Calculated properties

Calculations on a Ga atom (with a share of the trapped electrons; neighbours O at 1.90, 1.91 and 1.94 Å; nearest metal Zn at 2.44 Å; 2.34 Å from the defect) at interstitial H (charge -1; as a hydroxyl; nearest metals Ga at 2.3 Å, Ga at 2.5 Å, Ga at 2.5 Å, Zn at 3.0 Å and Zn at 3.5 Å) in non-crystalline Ga-Zn oxide of metal composition Ga:Zn = 1:2 with r²SCAN (remark: such values missed their lab check; a learned potential made the glass; metals trap two of the electrons, and in HSE06 such forms are almost never as stable as charge +1) yield a ⁷¹Ga quadrupole coupling constant (C_Q) of -23.8 MHz and a η_Q of 0.33.
With HSE06 on r2SCAN geometries, we obtain for a Ga atom (bonded to 4 O; 3.30 Å from the defect) at interstitial H (charge -1; as a hydroxyl; nearest metals Zn at 2.3 Å, Ga at 2.3 Å, Ga at 2.4 Å, Ga at 2.7 Å and Ga at 3.0 Å) in non-crystalline Ga-Zn oxide of metal composition Ga:Zn = 5:1 (remark: such values missed their lab check; a learned potential made the glass; metals trap two of the electrons; includes a lasting rearrangement of the glass; the sign means little, as η is near 1) a ⁷¹Ga quadrupole coupling constant (C_Q) of -20.5 MHz.
Calculations on a Ga atom (bonded to 5 O; 3.77 Å from the defect) at an O vacancy with one H 2.8 Å away (charge -1; as H on metal; the missing O was bonded to 3 In; the metals nearest to the vacant site are In at 1.6 Å, In at 1.8 Å, In at 2.3 Å, In at 3.2 Å and Ga at 3.6 Å) in a-In–Ga–Zn–O with cation ratio In:Ga:Zn = 3:1:1 with r²SCAN (remark: such values missed their lab check; a learned potential made the glass; it may ionize in a larger cell; metals trap two of the electrons, and in HSE06 such forms are almost never as stable as charge +1) yield a ⁷¹Ga quadrupole coupling constant (C_Q) of -25.1 MHz and a η_Q of 0.62.
Calculations on a Ga atom (bonded to 5 O; 3.06 Å from the defect) at an O vacancy holding one H (charge -1; as H on metal; the missing O was bonded to 3 Ga; nearest metals Ga at 1.7 Å, Ga at 1.7 Å, Ga at 2.0 Å, Ga at 3.3 Å and Ga at 3.3 Å) in Ga2O3 in the amorphous phase with LAK on r2SCAN geometries (remark: such values missed their lab check; a learned potential made the glass; metals trap two of the electrons) yield a ⁷¹Ga quadrupole coupling constant (C_Q) of -15.2 MHz.
Calculations on a Ga atom (bonded to 5 O; 3.48 Å from the defect) at interstitial H (charge -1; as H on metal; nearest metals Ga at 1.5 Å, Zn at 2.8 Å, Zn at 2.9 Å, Ga at 3.1 Å and Ga at 3.2 Å) in non-crystalline Ga-Zn oxide of metal composition Ga:Zn = 1:1 with r²SCAN (remark: such values missed their lab check; a learned potential made the glass; usually not the lowest form at this charge) yield a ⁷¹Ga quadrupole coupling constant (C_Q) of -4.1 MHz and a η_Q of 0.36.
Calculations on a Ga atom (bonded to 4 O; 3.21 Å from the defect) at an O vacancy with one H 3.6 Å away (charge -1; as H on metal; the missing O was bonded to 2 Ga and 1 Zn; the metals nearest to the vacant site are Ga at 1.5 Å, Ga at 1.6 Å, Zn at 2.1 Å, Ga at 3.2 Å and Ga at 3.2 Å) in non-crystalline Ga-Zn oxide of metal composition Ga:Zn = 2:1 with LAK on r2SCAN geometries (remark: such values missed their lab check; a learned potential made the glass; metals trap two of the electrons; includes a lasting rearrangement of the glass; the sign means little, as η is near 1) yield a ⁷¹Ga quadrupole coupling constant (C_Q) of -15.1 MHz.
Calculations on a Ga atom (bonded to 5 O; 3.84 Å from the defect) at an O vacancy (charge 0; the missing O was bonded to 1 Ga and 2 Zn; nearest metals Zn at 1.5 Å, Ga at 1.7 Å, Zn at 1.9 Å, Ga at 3.2 Å and In at 3.6 Å) in a-In–Ga–Zn–O with cation ratio In:Ga:Zn = 1:4:1 with LAK on r2SCAN geometries (remark: such values missed their lab check; a learned potential made the glass; includes a lasting rearrangement of the glass) yield a ⁷¹Ga quadrupole coupling constant (C_Q) of -10.8 MHz.
Calculations on a Ga atom (bonded to 4 O; 1.98 Å from the defect) at an O vacancy (charge +2; the missing O was bonded to 3 Ga; nearest metals Ga at 2.0 Å, Ga at 2.1 Å, Ga at 2.2 Å, In at 3.2 Å and Ga at 3.7 Å) in non-crystalline In-Ga oxide of metal composition In:Ga = 1:2 with HSE06 on r2SCAN geometries (remark: such values missed their lab check; a learned potential made the glass; includes a lasting rearrangement of the glass) yield a ⁷¹Ga quadrupole coupling constant (C_Q) of 34.6 MHz.
Calculations on a Ga atom (bonded to 4 O at 1.80 to 1.89 Å) in a-In–Ga–Zn–O with cation ratio In:Ga:Zn = 3:2:1 (defect-free, melt-quenched sample 6) with r2SCAN with semicore states (remark: such values missed their lab check; a learned potential made the glass) yield a ⁷¹Ga quadrupole coupling constant (C_Q) of 22.5 MHz.
With HSE06 on r2SCAN geometries, we obtain for a Ga atom (bonded to 5 O; 2.74 Å from the defect) at interstitial H (charge +1; as a hydroxyl; nearest metals Ga at 2.5 Å, In at 2.6 Å, Ga at 2.6 Å, Ga at 2.7 Å and In at 2.8 Å) in non-crystalline In-Ga oxide of metal composition In:Ga = 1:5 (remark: such values missed their lab check; a learned potential made the glass) a ⁷¹Ga quadrupole coupling constant (C_Q) of 9.6 MHz.
Calculations on a Ga atom (bonded to 4 O; 3.22 Å from the defect) at interstitial H (charge +1; as a hydroxyl; nearest metals Ga at 2.5 Å, In at 2.6 Å, In at 2.8 Å, In at 2.8 Å and In at 3.1 Å) in a-In–Ga–Zn–O with cation ratio In:Ga:Zn = 2:3:1 with HSE06 on r2SCAN geometries (remark: such values missed their lab check; a learned potential made the glass) yield a ⁷¹Ga quadrupole coupling constant (C_Q) of 15.4 MHz.
Calculations on a Ga atom (bonded to 4 O; 2.91 Å from the defect) at an O vacancy (charge +2; the missing O was bonded to 2 Ga and 1 Zn; nearest metals Zn at 2.6 Å, Ga at 2.9 Å, Ga at 3.0 Å, Zn at 3.1 Å and Zn at 3.2 Å) in a-In–Ga–Zn–O with cation ratio In:Ga:Zn = 1:1:2 with r²SCAN (remark: such values missed their lab check; a learned potential made the glass; includes a lasting rearrangement of the glass) yield a ⁷¹Ga quadrupole coupling constant (C_Q) of 35.2 MHz and a η_Q of 0.43.
Calculations on a Ga atom (bonded to 4 O; 3.10 Å from the defect) at an O vacancy with one H 4.1 Å away (charge -1; as H on metal; the missing O was bonded to 1 In and 2 Ga; the metals nearest to the vacant site are In at 1.6 Å, In at 1.6 Å, In at 2.9 Å, In at 3.2 Å and Ga at 3.5 Å) in non-crystalline In-Ga oxide of metal composition In:Ga = 2:1 with r²SCAN (remark: such values missed their lab check; a learned potential made the glass; metals trap two of the electrons, and in HSE06 such forms are almost never as stable as charge +1) yield a ⁷¹Ga quadrupole coupling constant (C_Q) of 15.7 MHz and a η_Q of 0.36.
With HSE06 on r2SCAN geometries, we obtain for a Ga atom (bonded to 4 O; 3.55 Å from the defect) at an O vacancy (charge +2; the missing O was bonded to 1 In and 2 Ga; nearest metals Ga at 2.2 Å, Ga at 2.3 Å, In at 2.5 Å, Ga at 2.8 Å and Ga at 3.6 Å) in amorphous In-Ga oxide (In:Ga = 1:1) (remark: such values missed their lab check; a learned potential made the glass) a ⁷¹Ga quadrupole coupling constant (C_Q) of 14.9 MHz.
With r2SCAN with semicore states, we obtain for a Ga atom (bonded to 5 O at 1.84 to 2.14 Å) in amorphous In-Ga-Zn oxide (In:Ga:Zn = 1:2:1) (defect-free, quenched sample 7) (remark: such values missed their lab check; a learned potential made the glass) a ⁷¹Ga quadrupole coupling constant (C_Q) of 15.9 MHz.
Calculations on a Ga atom (bonded to 4 O; 3.85 Å from the defect) at interstitial H (charge +1; as a hydroxyl; nearest metals Zn at 2.4 Å, Zn at 2.4 Å, Zn at 2.5 Å, Zn at 2.5 Å and Zn at 2.7 Å) in non-crystalline Ga-Zn oxide of metal composition Ga:Zn = 1:5 with LAK on r2SCAN geometries (remark: such values missed their lab check; a learned potential made the glass; the sign means little, as η is near 1) yield a ⁷¹Ga quadrupole coupling constant (C_Q) of -12.3 MHz.
With LAK on r2SCAN geometries, we obtain for a Ga atom (with a share of the trapped electrons; neighbours O at 1.84, 1.87 and 1.90 Å; nearest metal In at 2.65 Å; 1.56 Å from the defect) at an O vacancy with one H 2.6 Å away (charge -1; as H on metal; the missing O was bonded to 1 In, 1 Ga and 2 Zn; the metals nearest to the vacant site are Ga at 1.6 Å, In at 1.7 Å, Zn at 2.2 Å, Zn at 2.3 Å and Zn at 3.6 Å) in a-In–Ga–Zn–O with cation ratio In:Ga:Zn = 2:1:1 (remark: such values missed their lab check; a learned potential made the glass; metals trap two of the electrons, and in HSE06 such forms are almost never as stable as charge +1) a ⁷¹Ga quadrupole coupling constant (C_Q) of 15.6 MHz and a η_Q of 0.80.
Calculations on a Ga atom (bonded to 4 O; 3.03 Å from the defect) at interstitial H (charge +1; as a hydroxyl; nearest metals Ga at 2.4 Å, Zn at 2.6 Å, Zn at 2.7 Å, In at 2.7 Å and Ga at 3.0 Å) in amorphous In-Ga-Zn oxide (In:Ga:Zn = 2:1:3) with LAK on r2SCAN geometries (remark: such values missed their lab check; a learned potential made the glass) yield a ⁷¹Ga quadrupole coupling constant (C_Q) of 17.0 MHz.